Calculated properties

| Compound | Space group | System | Theory | Remark | E_vac − E_CBM [eV] |
|---|---|---|---|---|---|
| Ge2SnF8 | - | sheet | r2SCAN+rVV10 | - | 3.25 |
| AsGaSiTe | P3m1, trigonal | sheet, 4 monolayers | r2SCAN+D3(BJ) | doubtful | 5.06 |
| AcIPt | - | Br at the I position in a sheet, doped with 25% bromine | LDA | doubtful | 4.01 |
| Br4I2K2Ti | C2/m, monoclinic | (001) face, thickness t = 18.7 Å | TPSS | - | 4.65 |
| CdMg2O3 | Cc, monoclinic | (010) face, thickness t = 10.1 Å | r²SCAN | - | 3.45 |
| Cu2S3Zr | P21/m, monoclinic | sheet, 1L | r2SCAN+D3(BJ) | - | 4.61 |
| Ga2SSe | R3m, rhombohedral | sheet, 1L | r²SCAN | doubtful | 3.48 |
| BeZnTe2 | Cm | (010) surface, 8.2 Å film | HISS | - | 3.04 |